According to r2SCAN+U, MgMnGe₂O₆ (No. 14) has a formation energy of -2.20 eV per atom.
At the DFT-r2SCAN level, Ti4Pt3Cu4 (Immm) shows a formation energy of -0.57 eV per atom.
According to DFT-r2SCAN, Hf4Ni2SbP (Pm) has a formation energy of -0.77 eV per atom.
According to DFT-r2SCAN, RbNb₄Cl₁₁ (rubidium niobium chloride) (No. 51) has a formation energy of -1.67 eV per atom.